rhombohedral ordered SnS<sub>0.25</sub>Se<sub>0.25</sub>Te<sub>0.5</sub> (R-3m, rhombohedral), external pressure of 6 GPa by DFT-r2SCAN -> lowest optical phonon frequency at Γ (imaginary shown as negative) 46.93 cm^-1
tetragonal V<sub>4</sub>NbC<sub>4</sub> (I4/m, tetragonal) by DFT-r2SCAN -> V/N 10 Å3/atom
monoclinic NiCuAg<sub>3</sub> (Cm, monoclinic) by PET-OMat-S (machine-learned potential) -> shear sound speed (polycrystalline) 1.382 km s⁻¹, Debye temperature from elastic wave velocities 188.7 K
cubic Mg<sub>2</sub>NiAu (Fm-3m, cubic) by DFT (LDA) -> E<sub>f</sub> -0.4 eV atom⁻¹
monoclinic ordered BeSiAs<sub>0.5</sub>P<sub>1.5</sub> (C2, monoclinic) by DFT-PBEsol (remark: doubtful) -> static dielectric constant 11
cubic ScCuIn (F-43m, cubic) by optB88-vdW -> E<sub>f</sub> -0.3 eV atom⁻¹
monoclinic Cs<sub>2</sub>GeS<sub>3</sub> (C2/m, monoclinic) by DFT-PBEsol -> V/N 33 Å3/atom
hexagonal TiS (P-62m, hexagonal) by DFT-HSE06 -> calculated energy band gap 0.0 eV
tetragonal NbPd<sub>5</sub>Zn (P4/mmm, tetragonal) by DFT-HSE06 -> calculated energy band gap 0.0 eV
trigonal Mg<sub>2</sub>SiO<sub>4</sub> (P-3m1, trigonal) by vdW-DF-cx -> calculated energy band gap 4.9 eV; vs measured: Mg2SiO4 (forsterite, Pnma): band gap 7.8 eV
orthorhombic SiSSe (Ima2, orthorhombic), under biaxial strain of +2% in the (010) plane, other dimensions fixed by r2SCAN+rVV10 -> total energy per atom referenced to zero strain 4.097 meV per atom, average in-plane normal stress (+ tensile, − compressive) 1.208 GPa
B-type Sc2O3 (C2/m) by DD-RSH-CAM+SOC -> calculated lowest direct band-gap energy E<sub>dir</sub> 6.919 eV; vs measured: Sc2O3 (Ia-3): band gap 6.0 eV (approximate)